{"formula": "rhombohedral Cu₂Cr₃SnS₈", "sg": "R3̄m", "case": "300 K", "xc": "r2SCAN meta-GGA", "third-order anharmonic force in classically sampled thermal configurations as a percent of the harmonic force": 18, "percent of heat-carrying phonon scattering due to four-phonon processes": 6, "percentage contribution of tunneling to thermal conductivity": 1}
{"formula": "Ni", "sg": "Fm-3m", "case": "at 600 K", "xc": "r2SCAN meta-GGA", "third-order anharmonic force in classically sampled thermal configurations as a percent of the harmonic force": 22, "percent of heat-carrying phonon scattering due to four-phonon processes": 29, "percentage contribution of tunneling to thermal conductivity": 1}
{"formula": "triclinic V₄O₇F₅", "sg": "P1", "case": "300 K", "xc": "r2SCAN+U", "third-order anharmonic force in classically sampled thermal configurations as a percent of the harmonic force": 15, "percent of heat-carrying phonon scattering due to four-phonon processes": 11, "percentage contribution of tunneling to thermal conductivity": 17}
{"formula": "orthorhombic SrCaZnSbAs", "sg": "Cmc2₁", "case": "600 K", "xc": "r2SCAN+rVV10", "third-order anharmonic force in classically sampled thermal configurations as a percent of the harmonic force": 27, "percent of heat-carrying phonon scattering due to four-phonon processes": 12, "percentage contribution of tunneling to thermal conductivity": 18}
{"formula": "rhombohedral ferrous sulfite", "sg": "R3̄", "case": "600 K", "xc": "r2SCAN+U", "third-order anharmonic force in classically sampled thermal configurations as a percent of the harmonic force": 21, "percent of heat-carrying phonon scattering due to four-phonon processes": 12, "percentage contribution of tunneling to thermal conductivity": 45}
{"formula": "trigonal ordered Sr₀.₅Ca₀.₅AgAs", "sg": "P3̄m1", "case": "300 K", "xc": "r2SCAN meta-GGA", "third-order anharmonic force in classically sampled thermal configurations as a percent of the harmonic force": 22, "percent of heat-carrying phonon scattering due to four-phonon processes": 16, "percentage contribution of tunneling to thermal conductivity": 8}
{"formula": "rhombohedral Ba₂CuO₂Cl", "sg": "R3̄m", "case": "300 K", "xc": "r2SCAN meta-GGA", "third-order anharmonic force in classically sampled thermal configurations as a percent of the harmonic force": 22, "percent of heat-carrying phonon scattering due to four-phonon processes": 11, "percentage contribution of tunneling to thermal conductivity": 3}
{"formula": "Sm2SnS5", "sg": "Pbam", "case": "at 600 K", "xc": "r2SCAN meta-GGA", "third-order anharmonic force in classically sampled thermal configurations as a percent of the harmonic force": 24, "percent of heat-carrying phonon scattering due to four-phonon processes": 9, "percentage contribution of tunneling to thermal conductivity": 15}